| formula | case | method | remark | defect-induced initial-state O 1s core-level shift for one atom 3.8 Å from the defect center [eV] | defect-induced initial-state O 1s core-level shift for one atom 3.9 Å from the defect center [eV] | defect-induced initial-state C 1s core-level shift for one atom 4.0 Å from the defect center [eV] |
|---|---|---|---|---|---|---|
| SiO2/4H-SiC (polar faces) | O vacancy (charge 0; 1.7 Å into the amorphous SiO2 from the interface at the C face (000-1) of 4H-SiC; nearest its centre are Si at 1.5 Å, Si at 1.5 Å and O at 2.3 Å) in a stack | PBEsol on HSE06 geometries | atoms' shifts narrowly missed their lab check; one small model of the interface | 0.07 | -0.02 | 0.00 |